DFT results

With r2SCAN ΔSCF, we obtain for S on C's site next to S on C's site in C in Fd-3m (charge +2, atom: C with 3 C at 1.52 to 1.54 Å and 1 S at 1.68 Å, 1.7 Å from the defect) (remark: such values missed their lab check; one k-point can split like atoms by about 0.3 eV) a change in carbon 1s binding energy from its perfect-crystal value of 2.47 eV, an initial-state C 1s binding-energy shift with respect to the pristine crystal of 2.58 eV and a final-state contribution to the C 1s core-level shift relative to the perfect crystal of -0.11 eV.
With RPBE//rev-vdW-DF2, we obtain for MoCp(NO) adsorbed on Mo(111) (remark: the same calculation in rev-vdW-DF2 missed its lab check; some starts fell apart, so it may be short-lived) an E_f [Mo(s)/CH4(g)/NH3(g)/H2O(g)/H2(g) references] of 6.95 eV.
Calculations on the product complex of the gas-phase abstraction Ru(EtCp)(dmpd) + F → Ru(cyclo[C(CHCH3)CHCHCHCH])(dmpd) + HF (doublet; dmpd: 2,4-dimethylpentadienyl) with PW6B95-D3(BJ)//ωB97X-D3(BJ) (remark: not checked against measurements) yield an enthalpy minus the summed enthalpies of the isolated reactants, all at 298 K of -228.7 kJ/mol.
With PBEsol on r2SCAN geometries, we obtain for the recoil ejection of Cl from the surface of initially bare cubic TaN(100), then modified (added Cl: 1.3 per nm²) (kick along the outward normal to the Cl atom, which has 1 Cl-Ta bond to the surface and is outermost, 0.77 nm² cell at 0 K) (remark: not checked against measurements) a ΔE for removal of neutral Cl to infinity (all atoms frozen) of 4.70 eV.
With rev-vdW-DF2, we obtain for an ordered monolayer of the phosphonic acid C8H19O3P (R-PO(OH)2 → RPO3H* + ½ H2, R = octyl) on clean TiC(100) surface (remark: this kind of calculation missed its lab check) a coverage Γ of lowest E per molecule (tested at 3.06, 3.57 and 4.29) of 3.57 molecules/nm².
With rev-vdW-DF2//r2SCAN+rVV10, we obtain for the reaction N-H* + SiH2(NEt2)2 → N-SiH2(NEt2)* + HNEt2 (first ligand exchange) on TiN(111), with a full layer of NH in the places of the next N (0.93 nm² cell) (remark: not checked against measurements) a binding energy before reaction (negative if bound) of -0.74 eV, a reaction energy with both reactants and products at infinite separation of 0.45 eV and a ΔE_rxn from the separated reactants to the separated products, at the most favourable site found of -0.71 eV.
With HSE06 ΔSCF on r2SCAN+rVV10 geometries, we obtain for an I atom (bonded to Si of the surface) of reacted SiH2I2 (split into H2ISi (on N and Si) and I (on Si)) on pristine β-Si3N4(0001) (coverage 0.67 per nm²) (remark: its lab check passed, but had no case like this; the surface is metastable, as it has a lower form; other products may be lower) an I 3d5/2 binding energy (referenced to the vacuum level of the adsorbate-free surface, calibrated to one measured line) of 625.43 eV.
With r2SCAN on HSE06 geometries, we obtain for the H_i–Sc_Hf center in monoclinic hafnium oxide (charge -1, spin 1/2, about C1 symmetry, nucleus: Hf with 7 O at 2.09 to 2.24 Å and 1 H at 2.35 Å, with the most spin) (remark: this charge is never the stable one) a Voronoi spin population of the atom of 0.176 electrons.
With r²SCAN, we obtain for an O atom (bonded to 1 Ga and 2 Zn; 3.60 Å from the defect) at an O vacancy holding two H (charge +2; as one H on metal and a hydroxyl; the missing O was bonded to 2 Ga and 1 Zn; nearest metals Ga at 1.9 Å, Ga at 1.9 Å, Ga at 2.9 Å, Zn at 3.0 Å and Zn at 3.3 Å) in amorphous Ga-Zn oxide (Ga:Zn = 1:2) (remark: not checked against measurements; a learned potential made the glass; without the cell's charged background, about 0.2 eV higher per unit of positive charge; with the core hole its sign may differ) an initial-state O 1s binding energy relative to the average for oxygen in the defect-free film of 0.12 eV and an O 1s binding energy shift without final-state effects, relative to the same atom in the absence of the defect of 0.16 eV.
Calculations on a freestanding ZrO2 membrane with (100) faces and 6 cation layers, derived from the polar oIII polymorph (Pca2_1) (polar axis c, 1×2 cell, bare, doped with 2 Sm for Zr and 1 O vacancy per 51 Å² cell, dopants in the outermost cation layer) with r2SCAN on r2SCAN+rVV10 geometries (remark: the same calculation in r2SCAN+rVV10 missed its lab check; the doped film is only metastable; the doped film is only metastable with the dopants in the middle; includes a rearrangement of a face with the dopants in the middle) yield an E_seg, energy with the dopants at the segregated site minus that with them at the film center of -0.657 eV per Sm.
With r²SCAN, we obtain for Ar bound to the Zr vacancy in orthorhombic zirconium disilicide in Cmcm, #63 (Ar next to 10 Si) (remark: rough, from a coarse k-mesh) a defect relaxation volume of 11.2 Å³.
Calculations on Ga on Si's site next to S on O's site in alpha-quartz SiO2 in P3221 (charge +2, spin 1/2, about C1 symmetry, nucleus: S with 1 O at 1.58 Å and 1 Si at 2.35 Å, part of the defect and with the most spin) with PBEsol on HSE06 geometries yield a Voronoi spin population of the atom of 0.657 electrons.
Calculations on Co_Hf in HZO in Pc, #7 (polar orthorhombic phase, Hf and Zr in alternate (001) planes, charge -3, spin 1, about C1 symmetry) with DD-PBE0 on HSE06 geometries yield a summed spin population Σρ(Co) of 2.03 electrons, a summed spin population Σρ(Hf) of 0.00 electrons, a summed spin population Σρ(O) of 0.04 electrons and a summed spin population Σρ(Zr) of -0.07 electrons.
With r²SCAN, we obtain for the nitrogen-containing Σ = 7 (321)[-111] symmetrical tilt boundary in body-centred cubic W (interstitial, 5.32 solute atoms per nm²) a d_min(N-W) of 2.05 Å, a net Bader charge of the N solute atom of -1.48 e and a segregation-induced normal expansion of the grain boundary, relative to the undecorated boundary of 0.13 Å.
With harmonic transition-state theory on rev-vdW-DF2, we obtain for the reaction Al(CH2CHCH2)I2* → Al(CH2CHCH2)I* + I* on Al-terminated Ni2Al3(10-11) (remark: this method missed its lab check on barriers) a base-10 logarithm of the forward reaction rate constant in s⁻¹ at 200 °C of 8.9, a base-10 logarithm of the forward reaction rate constant in s⁻¹ at 300 °C of 9.7, a base-10 logarithm of the forward reaction rate constant in s⁻¹ at 400 °C of 10.3, a log10 kb (s⁻¹ per site, unit coverages) at 300 °C of 6.2 and a log10 of the reaction probability per incident gas molecule at 300 °C of 0.0.
With HSE06//r2SCAN+rVV10, we obtain for the reaction Cl(g) → Cl(surface) on bare 2×2-reconstructed Si(111) containing adatoms and rest atoms, following chlorine adsorption to 5.2 × 10¹⁴ cm⁻² (1.53 nm² cell) (remark: r2SCAN+rVV10 missed its lab check on metals; a rebuilt layer, which a real surface needn't reach) a mean reaction energy between zero coverage and this coverage of -3.89 eV.